Computed values

Eu2B5O9Cl (Pnn2) was studied in DFT-r2SCAN, where its 5d orbital population per Eu atom (occupied states) equals 0.7, its europium 5d band centre (filled states only, valence band top at zero) equals -6.69 eV, its 4f orbital population per Eu atom (occupied states) equals 7.0, its europium 4f band centre (filled states only, valence band top at zero) equals -0.15 eV, its 2p orbital population per B atom (occupied states) equals 1.0 and its boron 2p band centre (filled states only, valence band top at zero) equals -9.50 eV.

C2 In1 Li1 N4 (Pbcn, orthorhombic) was studied in DFT-r2SCAN, where its 5s orbital population per In atom (occupied states) equals 0.6, its indium 5s band centre (filled states only, valence band top at zero) equals -6.70 eV, its 5p orbital population per In atom (occupied states) equals 0.9, its indium 5p band centre (filled states only, valence band top at zero) equals -5.49 eV, its 2p orbital population per C atom (occupied states) equals 1.9 and its carbon 2p band centre (filled states only, valence band top at zero) equals -4.81 eV.

Cu1 Mn1 O6 Rh1 (C2/c, monoclinic) was studied in r2SCAN+U, where its 3d orbital population per Cu atom (occupied states) equals 9.1, its copper 3d band centre (filled states only, valence band top at zero) equals -3.78 eV, its 3d orbital population per Mn atom (occupied states) equals 4.8, its manganese 3d band centre (filled states only, valence band top at zero) equals -4.18 eV, its 4d orbital population per Rh atom (occupied states) equals 6.6 and its rhodium 4d band centre (filled states only, valence band top at zero) equals -4.47 eV.

Within DFT-r2SCAN, C1 Ni1 Zr1 (P-62m, hexagonal) is found to have a 4d orbital population per Zr atom (occupied states) of 3.0, a band center ε_4d − EF of occupied Zr states of -3.43 eV, a 3d orbital population per Ni atom (occupied states) of 8.8, a band center ε_3d − EF of occupied Ni states of -2.26 eV, a 2p orbital population per C atom (occupied states) of 3.4 and a band center ε_2p − EF of occupied C states of -3.92 eV.

Within DFT-r2SCAN, La1 O4 P1 (P6_222, hexagonal) is found to have a 2p orbital population per O atom (occupied states) of 4.9 and an oxygen 2p band centre (filled states only, valence band top at zero) of -2.28 eV.

Within DFT-r2SCAN, Bi2 O6 Rh1 Zn1 (R3, rhombohedral) is found to have a 4d orbital population per Rh atom (occupied states) of 7.1, a band center ε_4d − EF of occupied Rh states of -2.99 eV, a 2p orbital population per O atom (occupied states) of 5.0 and a band center ε_2p − EF of occupied O states of -3.74 eV.

Within DFT-r2SCAN, Sc4Nb2Sn3N3 (C2/c) is found to have a 5p orbital population per Sn atom (occupied states) of 2.8, a band center ε_5p − EF of occupied Sn states of -3.35 eV, a 2p orbital population per N atom (occupied states) of 4.1 and a band center ε_2p − EF of occupied N states of -5.16 eV.

Mg1 Zr3 (Pmmn, orthorhombic) was studied in DFT-r2SCAN, where its 4d orbital population per Zr atom (occupied states) equals 3.3 and its band center ε_4d − EF of occupied Zr states equals -1.15 eV.

Ca3 La1 Pt8 (R3m, rhombohedral) was studied in DFT-r2SCAN, where its 5d orbital population per La atom (occupied states) equals 2.4, its band center ε_5d − EF of occupied La states equals -3.29 eV, its 4f orbital population per La atom (occupied states) equals 0.2, its band center ε_4f − EF of occupied La states equals -2.58 eV, its 5d orbital population per Pt atom (occupied states) equals 9.1 and its band center ε_5d − EF of occupied Pt states equals -3.40 eV.

Within DFT-r2SCAN, Mo1 V2 (C2/m, monoclinic) is found to have a 3d orbital population per V atom (occupied states) of 3.9, a band center ε_3d − EF of occupied V states of -1.41 eV, a 4d orbital population per Mo atom (occupied states) of 5.4 and a band center ε_4d − EF of occupied Mo states of -2.27 eV.

Within r2SCAN+rVV10, C5H16CrN2O4 (P-1, triclinic) is found to have a 2p orbital population per C atom (occupied states) of 3.1, a carbon 2p band centre (filled states only, valence band top at zero) of -4.10 eV, a 2p orbital population per O atom (occupied states) of 4.7 and an oxygen 2p band centre (filled states only, valence band top at zero) of -1.57 eV.

Within r2SCAN+rVV10, K2BaNpTe4 (P2/m) is found to have a 3p orbital population per K atom (occupied states) of 6.0, a potassium 3p band centre (filled states only, valence band top at zero) of -13.66 eV, a 5p orbital population per Ba atom (occupied states) of 6.0, a barium 5p band centre (filled states only, valence band top at zero) of -12.59 eV, a 6d orbital population per Np atom (occupied states) of 2.3 and a 5f orbital population per Np atom (occupied states) of 4.0.

Within DFT-r2SCAN, Ru1 Ti1 V1 (P3m1, trigonal) is found to have a 3d orbital population per Ti atom (occupied states) of 2.9, a band center ε_3d − EF of occupied Ti states of -2.19 eV, a 3d orbital population per V atom (occupied states) of 3.9, a band center ε_3d − EF of occupied V states of -1.75 eV, a 4d orbital population per Ru atom (occupied states) of 7.4 and a band center ε_4d − EF of occupied Ru states of -2.96 eV.

Bi3 Ge1 Pd4 Sr2 (P-4m2, tetragonal) was studied in DFT-r2SCAN, where its 4d orbital population per Pd atom (occupied states) equals 9.4, its band center ε_4d − EF of occupied Pd states equals -3.08 eV, its 4s orbital population per Ge atom (occupied states) equals 1.7, its band center ε_4s − EF of occupied Ge states equals -8.13 eV, its 4p orbital population per Ge atom (occupied states) equals 2.9 and its band center ε_4p − EF of occupied Ge states equals -2.68 eV.

Within r2SCAN+U+rVV10, Cl8 K5 Ti1 (Cmmm, orthorhombic) is found to have a 3p orbital population per K atom (occupied states) of 6.0, a potassium 3p band centre (filled states only, valence band top at zero) of -12.65 eV, a 3d orbital population per Ti atom (occupied states) of 2.4, a 3p orbital population per Cl atom (occupied states) of 5.7 and a chlorine 3p band centre (filled states only, valence band top at zero) of -2.56 eV.

Pd5Ge (C2/m) was studied in DFT-r2SCAN, where its 4d orbital population per Pd atom (occupied states) equals 9.3, its band center ε_4d − EF of occupied Pd states equals -2.66 eV, its 4s orbital population per Ge atom (occupied states) equals 1.4, its band center ε_4s − EF of occupied Ge states equals -9.46 eV, its 4p orbital population per Ge atom (occupied states) equals 2.6 and its band center ε_4p − EF of occupied Ge states equals -4.39 eV.

Co1 Fe1 Hf2 (P4/mmm, tetragonal) was studied in DFT-r2SCAN, where its 5d orbital population per Hf atom (occupied states) equals 3.1, its band center ε_5d − EF of occupied Hf states equals -2.40 eV, its 3d orbital population per Fe atom (occupied states) equals 6.9, its band center ε_3d − EF of occupied Fe states equals -1.52 eV, its 3d orbital population per Co atom (occupied states) equals 7.8 and its band center ε_3d − EF of occupied Co states equals -2.31 eV.

Within r2SCAN+U, PbAcPuO6 (P-31c) is found to have a 5f orbital population per Ac atom (occupied states) of 0.4, an actinium 5f band centre (filled states only, valence band top at zero) of -2.17 eV, a 6d orbital population per Pu atom (occupied states) of 1.6, a plutonium 6d band centre (filled states only, valence band top at zero) of -3.42 eV, a 5f orbital population per Pu atom (occupied states) of 4.7 and a plutonium 5f band centre (filled states only, valence band top at zero) of -2.06 eV.

Ni1 P2 Zr2 (P6_3/mmc, hexagonal) was studied in DFT-r2SCAN, where its 4d orbital population per Zr atom (occupied states) equals 3.2, its band center ε_4d − EF of occupied Zr states equals -3.25 eV, its 3d orbital population per Ni atom (occupied states) equals 8.9, its band center ε_3d − EF of occupied Ni states equals -2.65 eV, its 3p orbital population per P atom (occupied states) equals 3.8 and its band center ε_3p − EF of occupied P states equals -4.56 eV.

Y2CClF (P3m1) was studied in r2SCAN+rVV10, where its 4d orbital population per Y atom (occupied states) equals 1.6, its yttrium 4d band centre (filled states only, valence band top at zero) equals -2.54 eV, its 2p orbital population per C atom (occupied states) equals 3.5, its carbon 2p band centre (filled states only, valence band top at zero) equals -0.61 eV, its 3p orbital population per Cl atom (occupied states) equals 5.4 and its chlorine 3p band centre (filled states only, valence band top at zero) equals -4.30 eV.

F4 Ni1 Rh1 (P-1, triclinic) was studied in r2SCAN+U, where its 3d orbital population per Ni atom (occupied states) equals 8.1, its nickel 3d band centre (filled states only, valence band top at zero) equals -3.88 eV, its 4d orbital population per Rh atom (occupied states) equals 7.5, its rhodium 4d band centre (filled states only, valence band top at zero) equals -1.63 eV, its 2p orbital population per F atom (occupied states) equals 5.6 and its fluorine 2p band centre (filled states only, valence band top at zero) equals -5.51 eV.

Within DFT-r2SCAN, Ac1 Al3 Eu1 O7 (P2_1, monoclinic) is found to have a 6d orbital population per Ac atom (occupied states) of 1.0, an actinium 6d band centre (filled states only, valence band top at zero) of -6.78 eV, a 5f orbital population per Ac atom (occupied states) of 0.4, an actinium 5f band centre (filled states only, valence band top at zero) of -6.36 eV, a 2p orbital population per O atom (occupied states) of 5.0 and an oxygen 2p band centre (filled states only, valence band top at zero) of -6.48 eV.

Within r2SCAN+U, MgMn5Ti(PO4)6 (P1) is found to have a 3d orbital population per Mn atom (occupied states) of 5.0, a manganese 3d band centre (filled states only, valence band top at zero) of -3.14 eV, a 3d orbital population per Ti atom (occupied states) of 1.9, a titanium 3d band centre (filled states only, valence band top at zero) of -5.11 eV, a 3p orbital population per P atom (occupied states) of 1.0 and a phosphorus 3p band centre (filled states only, valence band top at zero) of -6.21 eV.

Ir6 Mg5 Si1 (Immm, orthorhombic) was studied in DFT-r2SCAN, where its 5d orbital population per Ir atom (occupied states) equals 8.5, its band center ε_5d − EF of occupied Ir states equals -2.29 eV, its 3p orbital population per Si atom (occupied states) equals 2.9 and its band center ε_3p − EF of occupied Si states equals -4.72 eV.

Au1 Cl4 K2 (P4/mmm, tetragonal) was studied in r2SCAN+rVV10, where its 3p orbital population per K atom (occupied states) equals 6.0, its potassium 3p band centre (filled states only, valence band top at zero) equals -12.92 eV, its 5d orbital population per Au atom (occupied states) equals 9.3, its gold 5d band centre (filled states only, valence band top at zero) equals -3.85 eV, its 3p orbital population per Cl atom (occupied states) equals 5.6 and its chlorine 3p band centre (filled states only, valence band top at zero) equals -3.01 eV.

Within r2SCAN+rVV10, Ac1 Ag1 Ra1 Te3 (Cmcm, orthorhombic) is found to have a 4d orbital population per Ag atom (occupied states) of 9.9, a silver 4d band centre (filled states only, valence band top at zero) of -3.81 eV, a 6d orbital population per Ac atom (occupied states) of 2.0, a 5f orbital population per Ac atom (occupied states) of 0.5, an actinium 5f band centre (filled states only, valence band top at zero) of -2.34 eV and a 5s orbital population per Te atom (occupied states) of 1.7.

I6 Rb1 Sb1 V1 (P312, trigonal) was studied in r2SCAN+U+rVV10, where its 5p orbital population per Sb atom (occupied states) equals 2.4, its 5p orbital population per I atom (occupied states) equals 5.4 and its iodine 5p band centre (filled states only, valence band top at zero) equals -2.09 eV.

Within DFT-r2SCAN, Ir3Ga7 (Im-3m) is found to have a 5d orbital population per Ir atom (occupied states) of 8.1, a band center ε_5d − EF of occupied Ir states of -2.87 eV, a 4s orbital population per Ga atom (occupied states) of 1.1, a band center ε_4s − EF of occupied Ga states of -6.27 eV, a 4p orbital population per Ga atom (occupied states) of 1.9 and a band center ε_4p − EF of occupied Ga states of -3.71 eV.

Mg1 Zn2 Zr2 (P4/mbm, tetragonal) was studied in DFT-r2SCAN, where its 4d orbital population per Zr atom (occupied states) equals 3.6, its band center ε_4d − EF of occupied Zr states equals -1.40 eV, its 3d orbital population per Zn atom (occupied states) equals 9.9 and its band center ε_3d − EF of occupied Zn states equals -7.25 eV.

Within DFT-r2SCAN, Ga1 Pr1 Pt1 (Pnma, orthorhombic) is found to have a 5d orbital population per Pr atom (occupied states) of 2.2, a band center ε_5d − EF of occupied Pr states of -2.67 eV, a 5d orbital population per Pt atom (occupied states) of 8.9, a band center ε_5d − EF of occupied Pt states of -3.50 eV, a 4s orbital population per Ga atom (occupied states) of 1.2 and a band center ε_4s − EF of occupied Ga states of -6.58 eV.

Within DFT-r2SCAN, Fe1 Mn3 V4 (Pmmm, orthorhombic) is found to have a 3d orbital population per V atom (occupied states) of 3.9, a band center ε_3d − EF of occupied V states of -2.00 eV, a 3d orbital population per Mn atom (occupied states) of 5.8, a band center ε_3d − EF of occupied Mn states of -2.53 eV, a 3d orbital population per Fe atom (occupied states) of 6.7 and a band center ε_3d − EF of occupied Fe states of -3.10 eV.

Ni1 Ru1 Ti2 (P4/mmm, tetragonal) was studied in DFT-r2SCAN, where its 3d orbital population per Ti atom (occupied states) equals 2.9, its band center ε_3d − EF of occupied Ti states equals -2.45 eV, its 3d orbital population per Ni atom (occupied states) equals 8.7, its band center ε_3d − EF of occupied Ni states equals -2.67 eV, its 4d orbital population per Ru atom (occupied states) equals 7.4 and its band center ε_4d − EF of occupied Ru states equals -3.10 eV.